Calculated properties

Formula; Space group; Case; Functional; Theoretical direct gap E_g,dir [eV]; Energy relative to the unstrained structure [meV atom⁻¹]; Uniaxial stress (+ tensile, − compressive) [GPa]
CdSnZn2Te4; No. 82; +1.5% uniaxial strain parallel to [001]; HSE06; 1.820; 0.464; 0.297